Calculated properties

Compound, Space group, Case, Method, Remark, Result
β-SiC, -, "W_Si defect, 3C polytype, charge +1, spin 1/2, about D2d symmetry", HSE06, -, total spin population on the C atoms 0.13 electrons; total spin population on the Si atoms 0.16 electrons; total spin population on the W atoms 0.71 electrons
cubic diamond (C), -, "S_C-C_i, charge +1, spin 1/2, about C1 symmetry", HSE06, -, total spin population on the C atoms 0.99 electrons; total spin population on the S atoms 0.01 electrons
ordered Hf0.5Zr0.5O2, Pc, "C_O-F_O, polar orthorhombic phase, Hf and Zr in alternate (001) planes, charge 0, spin 1/2, on the O site with 1 Hf and 2 Zr at a mean 2.11 Å and the O site with 2 Hf and 2 Zr at a mean 2.19 Å, about C1 symmetry", r²SCAN on HSE06 geometries, this charge is never the stable one, total spin population on the C atoms 0.67 electrons; total spin population on the F atoms 0.00 electrons; total spin population on the Hf atoms 0.05 electrons; total spin population on the O atoms 0.20 electrons; total spin population on the Zr atoms 0.08 electrons
baddeleyite (ZrO2), -, "C_O-C_O, charge -1, spin 1/2, on the O site with 4 Zr at a mean 2.21 Å and the O site with 3 Zr at a mean 2.09 Å, about C1 symmetry", PBEsol on HSE06 geometries, this charge is never the stable one, total spin population on the C atoms 0.49 electrons; total spin population on the O atoms 0.18 electrons; total spin population on the Zr atoms 0.33 electrons